Simulation summary

| compound | symmetry | system | functional | remark | result |
|---|---|---|---|---|---|
| A15 Mo3Ge | Pm-3n | neutral Mo vacancy, 32-atom cell | SCAN | - | density of electronic states g(E) within roughly 0.4 eV on either side of the Fermi level 0.491 states/eV per atom |
| SrLa2Ag(110) slab | #99 | 10.6 Å thick film | HSE06 | doubtful: it includes the strain energy of another functional's geometry | E_surf 0.6 J/m2 |
| V2CrRh5 | #38 | - | r²SCAN | not the ground state | total magnetic moment per atom 0.3 μB/atom |
| Mo12PtAg2Al | P2/m | - | GGA-PBEsol | - | density of electronic states g(E) within roughly 0.4 eV on either side of the Fermi level 0.760 states/eV per atom |
| Ca5Pd2(001) slab | #15 | 11.3 Å thick film | HSE06 | doubtful: it includes the strain energy of another functional's geometry | E_surf 0.7 J/m2 |
| Sn2PtS5Se | #8 | two-dimensional crystal, thickness of 2 layers | MS-B86bl | doubtful | valence band maximum below the vacuum level 6.0 eV |
| Cs2Rb2Ag3AuS2Se2 | P1 | - | PET-MAD-S 1.6 (machine-learned potential) | - | bulk modulus 15 GPa |
| MgBi2F12 | #2 | point defect Cl_{F} (site 4 of 6), 1 out of 24 | GW (G0W0@r2SCAN) | doubtful | calculated largest energy gap near the Fermi level 5.090 eV |
| B2 ScZn | Pm-3m | (110) surface, 11.7 Å film | r²SCAN | - | vacuum work function 3.9 eV |
| HfTiNbPd(110) slab | #99 | 9.2 Å thick film | GGA-PBEsol | - | vacuum work function 4.2 eV |
| Sc3PdCu8 | #156 | neutral point defect Pd_{Cu} (site 1 of 4), 36-atom host supercell | r²SCAN | - | average displacement of first-nearest-neighbor atoms away from the defect site 0.067 Å; displacement d_max of the most displaced host atom 0.102 Å |
| FeSi2 | #64 | point defect Br_{Fe} (site 2 of 2), 1 out of 16 | r2SCAN+rVV10 | - | M_tot per cell 1 μ_B; maximum local spin moment 0.508 μ_B |
| TiTa2C2 | #15 | - | GGA-PBEsol | - | lowest q = 0 optical phonon frequency ν_opt (minus sign if imaginary) 105.9 1/cm |
| In5AlP3Sb3 | #8 | - | r²SCAN | - | unit cell dimension a 14.43 Å; cell parameter along the b axis 4.365 Å; cell length c 12.32 Å |
| K2HgSnSe4 | I-42m | Bi substituting for Hg, 1 in 4 | r²SCAN | doubtful: a missing or small moment may come from starting with too little spin, or none | calculated ε(lowest unoccupied) − ε(highest occupied) 0.000 eV |
| In4Ga2B2As7N | #8 | dopants far apart | B3LYP | - | calculated ε(lowest unoccupied) − ε(highest occupied) 0.000 eV |